Calculated properties

a free-standing (100) film of 6 cation layers cut from antipolar orthorhombic (Pbca) ZrO2 (indexed on a 10.1 × 5.3 × 5.1 Å cell, with 1 × (O replaced by 2 Cl) on each face per 27 Å² cell) was studied in r2SCAN+rVV10 (remark: not checked against measurements), where its mean cation Bader charge QB in cation layer 1 from the surface, averaged over the upper and lower faces equals 2.58 e, its mean cation Bader charge QB in cation layer 2 from the surface, averaged over the upper and lower faces equals 2.68 e and its mean cation Bader charge QB in cation layer 3 from the surface, averaged over the upper and lower faces equals 2.68 e.

a slab model of the orthorhombic Pca21 HfO2 (011) surface (free-standing, 8 cation layers) (polar axis along c, 1×2 cell, F⁻ adsorption on the positive face and F-for-O substitution on the negative face, 3 of each per 74 Å² cell) was studied in r2SCAN+rVV10 (remark: not checked against measurements; it may have no barrier to the lower form; only metastable), where its layer-averaged cation Bader charge (cation layer 1, numbered from the positive face of the polarisation) equals 2.63 e, its layer-averaged cation Bader charge (cation layer 2, numbered from the positive face of the polarisation) equals 2.66 e, its layer-averaged cation Bader charge (cation layer 3, numbered from the positive face of the polarisation) equals 2.66 e, its layer-averaged cation Bader charge (cation layer 4, numbered from the positive face of the polarisation) equals 2.66 e, its layer-averaged cation Bader charge (cation layer 5, numbered from the positive face of the polarisation) equals 2.66 e and its layer-averaged cation Bader charge (cation layer 6, numbered from the positive face of the polarisation) equals 2.65 e.